Computed values

At the PBE level, Sc3Y2N5 (I4/mmm, tetragonal) (remark: doubtful: the gap is so narrow that the bands may be crossed or inverted) shows a calculated band gap of 0.1 eV.
According to mBJ, Pb2HfZrO6 (Fm-3m, cubic) has a calculated band gap of 3.6 eV.